DFT results

Crystal, Symmetry, Theory, Calculated direct band gap [eV]
trigonal In₄GaAlN₆, P3m1, HSE06@PBE, 1.349